Computed values

Formula & Space group & Functional & Result \\
\hline
Y3PdSi3 & C2/m & r²SCAN & bulk modulus 101 GPa \\
CoO$_{2}$S$_{2}$Sr$_{2}$Zn & P3m1 & HSE06 & theoretical smallest direct band-gap energy E$_{g}$,dir 3.51 eV \\
O$_{12}$P$_{2}$SScTa & Cc & r²SCAN & average volume per atom 14.6 Å^3/atom \\
perovskite GaO$_{3}$Y & Pnma & r²SCAN & number of electrons in occupied 4d states per Y atom 1.1; band center ε_4d − E$_{VBM}$ of occupied Y states -2.27 eV; number of electrons in occupied 4s states per Ga atom 0.5; band center ε_4s − E$_{VBM}$ of occupied Ga states -5.56 eV; number of electrons in occupied 4p states per Ga atom 0.7; band center ε_4p − E$_{VBM}$ of occupied Ga states -3.26 eV \\
Sc$_{5}$Te & Cm & r²SCAN & electronic density of states N(E$_{F}$) with SO coupling 0.71 per eV per atom \\
CoMgO$_{2}$ & P2$_{1}$/m & r2SCAN+U & splitting between the top valence band and the next same-spin band 0.00 eV \\
Mg3Co3(AsO4)4 & P21/c & r2SCAN+U & ΔH$_{f}$ -1.84 eV per atom \\
Au$_{3}$CaIn$_{2}$ & P6/mmm & r²SCAN & ε′(633 nm) -10; ε″(633 nm) 14 \\